Simulation summary

With optB88-vdW//rev-vdW-DF2, we obtain for scission of surface-bound CCHCO into surface-bound CHC and CO on Ru(101̄5) (remark: not checked against measurements) a surface reaction energy ΔE, each adsorbate in its own cell of -1.02 eV.
Calculations on Ti(CH₃)Cl₃* + AlI₂* -> Ti(CH₃)Cl₂* + AlClI₂* on γ-TiAl(110) with Al termination with r2SCAN+rVV10//rev-vdW-DF2 (remark: this method puts whole depositions too far uphill; the energy of spin polarization is rev-vdW-DF2's; the slab's lower magnetic state isn't used) yield a surface reaction energy ΔE, each adsorbate in its own cell of 0.45 eV.
With r2SCAN+rVV10//rev-vdW-DF2, we obtain for the reaction SiClN(CH3)2* → SiN(CH3)2* + Cl* on Si-terminated C49-TiSi2(021) (axes a < c < b) (remark: not checked against measurements) a surface reaction energy ΔE, each adsorbate in its own cell of -0.52 eV.
With r2SCAN+rVV10//rev-vdW-DF2, we obtain for the reaction H2* → 2 H* on Pt(111) (remark: not checked against measurements) a surface reaction energy ΔE, each adsorbate in its own cell of -1.13 eV.
Calculations on the etch step (*Ge)3GeCl + NH3(g) → (*Ge)3Ge(NH2) + HCl(g) (NH3 replacing Cl) on Cl-terminated Ge(111) (one Cl per surface Ge atom) (1.25 nm² supercell) with rev-vdW-DF2//r2SCAN+rVV10 (remark: not checked against measurements; other bonds change too) yield an E_rxn (non-interacting products minus non-interacting reactants) of 0.59 eV, a ΔE_rxn from isolated reactants to adsorbed products (before desorption) of 0.32 eV and a desorption energy of the gas-phase product of 0.27 eV.
With r2SCAN+rVV10//rev-vdW-DF2, we obtain for scission of surface-bound SiF₃CH₃ into surface-bound CH₃ and SiF₃ on Mo(110) (remark: not checked against measurements) a surface reaction energy ΔE, each adsorbate in its own cell of -1.20 eV.
Calculations on the dissociation of adsorbed SiI into adsorbed I and Si on the Ni-terminated δ-Ni₂Si(100) surface (lattice parameters b < a < c) with RPBE//rev-vdW-DF2 (remark: not checked against measurements; a bond is so stretched that an adsorbate may be little more than its pieces; the surface itself rearranges) yield a surface reaction energy ΔE, each adsorbate in its own cell of -0.66 eV.
With r2SCAN+rVV10, we obtain for the reaction Ru(tmm)(CO)3 → Ru(tmm)(CO)2* + CO (Ru(tmm)(CO)3 = tricarbonyl(trimethylenemethane)ruthenium) on amorphous MoO₃ with 4.1 OH/nm² (model of the native oxide on Mo) (1.46 nm² surface unit cell) (remark: not checked against measurements; may be too low, as electrons probably enter the slab's coarsely sampled conduction band; one patch of a glass that a learned potential made) a reaction energy before product desorption, relative to the separated reactants of 0.77 eV, a reaction energy to the fully separated products, referenced to the separated reactants of 0.96 eV, a reaction energy including product desorption, relative to the separated reactants, with the surface annealed of 0.84 eV and a desorption energy of the gaseous by-product of 0.19 eV.
Calculations on HCN(ads) → CN(ads) + H(ads) on the Ir(111) surface with rev-vdW-DF2 (remark: not checked against measurements) yield a surface reaction energy ΔE, each adsorbate in its own cell of 0.10 eV.
Calculations on the reaction Co(tmeda)* → Co* + tmeda* on Si-terminated CoSi2(111) (tmeda: tetramethylethylenediamine) with rev-vdW-DF2 (remark: this method puts whole depositions too far uphill) yield a surface reaction energy ΔE, each adsorbate in its own cell of 0.13 eV.
Calculations on H loss from CH₃CH₂CH* to give CH₃CH₂C* and H* on the Si-terminated (101̄1) facet of hexagonal-phase MoSi₂ with rev-vdW-DF2 (remark: not checked against measurements) yield a surface reaction energy ΔE, each adsorbate in its own cell of 0.21 eV.
Calculations on bond cleavage in Ta(NH₃)Br* yielding Ta(NH₂)Br* + H* on ε-TaN(101̄1) terminated by N atoms with r2SCAN+rVV10//rev-vdW-DF2 (remark: this method puts whole depositions too far uphill) yield a surface reaction energy ΔE, each adsorbate in its own cell of -1.63 eV.
Calculations on Al(C₂H₅)Cl(ads) → Al(C₂H₅)(ads) + Cl(ads) on Al-terminated Al₃Ti(110) with RPBE//rev-vdW-DF2 (remark: this method puts whole depositions too far uphill) yield a surface reaction energy ΔE, each adsorbate in its own cell of 0.17 eV.
Calculations on the reaction Si-O + H2O → Si-OH + H-O of one molecule with one Si-O bond in non-crystalline Zn₂SiO₄ (lowest-lying among such bonds considered) with PBE0-D3(BJ) on r2SCAN+rVV10 geometries (remark: the same calculation in r2SCAN+rVV10 missed its lab check on reaction energies; a learned potential made the glass; the search is unsure in glasses with a metal) yield a reaction energy relative to the gas-phase molecule and the pristine glass (negative = exothermic) of -1.97 eV.
Calculations on the reaction Rh(C2H4)2(Cp)* + H* → Rh(C2H4)2* + CpH* on Rh(211) with RPBE//rev-vdW-DF2 (remark: this method puts whole depositions too far uphill; a pose with a barely broken bond is lower) yield a surface reaction energy ΔE, each adsorbate in its own cell of -1.87 eV.
With RPBE//rev-vdW-DF2, we obtain for dissociation of adsorbed C₂H₄ into 2 adsorbed CH₂ on the Al/Rh-terminated RhAl(110) surface (remark: not checked against measurements) a surface reaction energy ΔE, each adsorbate in its own cell of 1.47 eV.